DFT results

Q: What does r2SCAN+rVV10 give for a-C$_{25}$N$_{30}$Si$_{45}$ (2.381 g/cc) (remark: a learned potential made the glass)?
A: The tensile modulus is 190.081 GPa, the bond length (mean) is 1.844 angstrom, the formation energy per atom is -0.309 eV/atom and the p is -9.795 GPa.

Task: estimate the r2SCAN+rVV10 result for amorphous Si64H36 at 2.053 g/cm³ (remark: a learned potential made the glass).
Answer: tensile modulus 73.548 GPa, average CN 4.000, bond length (mean) 2.333 angstrom, formation energy per atom 0.199 eV/atom and p 3.217 GPa

Task: estimate the r2SCAN+rVV10 result for a-C$_{0.53}$H$_{0.47}$ (1.738 g/cc) (remark: a learned potential made the glass).
Answer: tensile modulus 96.772 GPa, average CN 3.448, bond length (mean) 1.479 angstrom, formation energy per atom 0.091 eV/atom and p 7.067 GPa

Q: What does r2SCAN+rVV10 give for a-Si$_{0.35}$C$_{0.2}$N$_{0.3}$H$_{0.15}$ (2.798 g/cc) (remark: a learned potential made the glass)?
A: The tensile modulus is 245.897 GPa, the bond length (mean) is 1.782 angstrom, the formation energy per atom is -0.502 eV/atom and the p is -0.265 GPa.

Task: estimate the r2SCAN+rVV10 result for a-Si$_{0.2}$C$_{0.62}$N$_{0.1}$H$_{0.08}$ (2.224 g/cc) (remark: a learned potential made the glass).
Answer: tensile modulus 178.321 GPa, average CN 3.308, bond length (mean) 1.656 angstrom, formation energy per atom 0.207 eV/atom and p -2.175 GPa

Q: What does r2SCAN+rVV10 give for a-Si$_{0.43}$C$_{0.22}$H$_{0.35}$ (2.335 g/cc) (remark: a learned potential made the glass)?
A: The tensile modulus is 124.071 GPa, the bond length (mean) is 2.072 angstrom, the formation energy per atom is 0.114 eV/atom and the p is 4.740 GPa.

Q: What does r2SCAN+rVV10 give for a-C$_{0.5}$Si$_{0.5}$ (2.487 g/cc) (remark: a learned potential made the glass)?
A: The tensile modulus is 215.797 GPa, the bond length (mean) is 1.937 angstrom, the formation energy per atom is 0.265 eV/atom and the p is -12.229 GPa.

Q: What does r2SCAN+rVV10 give for a-B$_{58}$Si$_{42}$ (2.351 g/cc) (remark: a learned potential made the glass)?
A: The tensile modulus is 179.838 GPa, the average CN is 5.047, the bond length (mean) is 2.003 angstrom, the formation energy per atom is 0.277 eV/atom and the p is -3.547 GPa.

Task: estimate the r2SCAN+rVV10 result for a-B$_{0.54}$H$_{0.46}$ (1.792 g/cc) (remark: a learned potential made the glass).
Answer: tensile modulus 161.882 GPa, average CN 6.275, bond length (mean) 1.756 angstrom, formation energy per atom 0.076 eV/atom and p 17.129 GPa

Task: estimate the r2SCAN+rVV10 result for a-C$_{0.81}$H$_{0.19}$ (2.910 g/cc) (remark: a learned potential made the glass).
Answer: tensile modulus 607.965 GPa, average CN 3.716, bond length (mean) 1.506 angstrom, formation energy per atom 0.422 eV/atom and p 22.730 GPa

Task: estimate the r2SCAN+rVV10 result for a-C$_{31}$N$_6$Si$_{63}$ (2.505 g/cc) (remark: a learned potential made the glass).
Answer: tensile modulus 179.693 GPa, bond length (mean) 2.038 angstrom, formation energy per atom 0.147 eV/atom and p -6.177 GPa

Q: What does r2SCAN+rVV10 give for a-C$_{54}$N$_{18}$Si$_{28}$ (2.683 g/cc) (remark: a learned potential made the glass)?
A: The tensile modulus is 272.126 GPa, the average CN is 3.435, the bond length (mean) is 1.705 angstrom, the formation energy per atom is 0.024 eV/atom and the p is -4.006 GPa.

Q: What does r2SCAN+rVV10 give for a-B$_{0.55}$C$_{0.06}$N$_{0.16}$H$_{0.23}$ (2.103 g/cc) (remark: a learned potential made the glass)?
A: The tensile modulus is 229.508 GPa, the average CN is 4.610, the bond length (mean) is 1.671 angstrom, the formation energy per atom is -0.237 eV/atom and the p is 3.357 GPa.

Task: estimate the r2SCAN+rVV10 result for a-Si$_{0.19}$C$_{0.44}$N$_{0.12}$H$_{0.25}$ (2.730 g/cc) (remark: a learned potential made the glass).
Answer: tensile modulus 264.340 GPa, average CN 3.625, bond length (mean) 1.679 angstrom, formation energy per atom -0.006 eV/atom and p 14.518 GPa

Q: What does r2SCAN+rVV10 give for a-B$_{0.68}$H$_{0.32}$ (1.877 g/cc) (remark: a learned potential made the glass)?
A: The tensile modulus is 181.538 GPa, the average CN is 6.149, the bond length (mean) is 1.777 angstrom, the formation energy per atom is 0.086 eV/atom and the p is 7.625 GPa.

Q: What does r2SCAN+rVV10 give for a-B$_{0.8}$N$_{0.15}$H$_{0.05}$ (2.485 g/cc) (remark: a learned potential made the glass)?
A: The tensile modulus is 344.584 GPa, the average CN is 5.094, the bond length (mean) is 1.724 angstrom, the formation energy per atom is -0.064 eV/atom and the p is 1.869 GPa.

Task: estimate the r2SCAN+rVV10 result for a-C$_{0.85}$H$_{0.15}$ (3.318 g/cc) (remark: a learned potential made the glass).
Answer: tensile modulus 881.310 GPa, average CN 3.898, bond length (mean) 1.503 angstrom, formation energy per atom 0.560 eV/atom and p 40.965 GPa

Q: What does r2SCAN+rVV10 give for a-C$_{59}$B$_{41}$ (2.167 g/cc) (remark: a learned potential made the glass)?
A: The tensile modulus is 240.139 GPa, the average CN is 3.510, the bond length (mean) is 1.578 angstrom, the formation energy per atom is 0.431 eV/atom and the p is -3.810 GPa.

Q: What does r2SCAN+rVV10 give for amorphous Si90H10 at 2.267 g/cm³ (remark: a learned potential made the glass)?
A: The tensile modulus is 106.804 GPa, the bond length (mean) is 2.345 angstrom, the formation energy per atom is 0.257 eV/atom and the p is 1.885 GPa.

Task: estimate the r2SCAN+rVV10 result for amorphous C63Si37 at 2.143 g/cm³ (remark: a learned potential made the glass).
Answer: tensile modulus 156.929 GPa, average CN 3.473, bond length (mean) 1.827 angstrom, formation energy per atom 0.519 eV/atom and p -4.782 GPa

Task: estimate the r2SCAN+rVV10 result for a-Si$_{0.59}$C$_{0.3}$H$_{0.11}$ (2.535 g/cc) (remark: a learned potential made the glass).
Answer: tensile modulus 167.200 GPa, bond length (mean) 2.058 angstrom, formation energy per atom 0.195 eV/atom and p -0.898 GPa

Q: What does r2SCAN+rVV10 give for a-B$_{0.08}$C$_{0.86}$H$_{0.06}$ (3.199 g/cc) (remark: a learned potential made the glass)?
A: The tensile modulus is 766.466 GPa, the average CN is 3.872, the bond length (mean) is 1.530 angstrom, the formation energy per atom is 0.517 eV/atom and the p is 22.505 GPa.

Q: What does r2SCAN+rVV10 give for amorphous Si64B36 at 2.189 g/cm³ (remark: a learned potential made the glass)?
A: The tensile modulus is 127.999 GPa, the average CN is 4.480, the bond length (mean) is 2.134 angstrom, the formation energy per atom is 0.322 eV/atom and the p is -4.202 GPa.

Q: What does r2SCAN+rVV10 give for a-C$_{0.61}$H$_{0.39}$ (1.731 g/cc) (remark: a learned potential made the glass)?
A: The tensile modulus is 96.949 GPa, the average CN is 3.266, the bond length (mean) is 1.440 angstrom, the formation energy per atom is 0.162 eV/atom and the p is 4.032 GPa.